{"compound": "HfZr₂Co", "space_group": "Cmc2₁", "method": "OFR2", "remark": "doubtful: it includes the strain energy of another functional's geometry", "excess enthalpy over a mechanical mixture of Cmcm Zr₃Co and Cmcm Hf₃Co [meV per atom]": 0.564}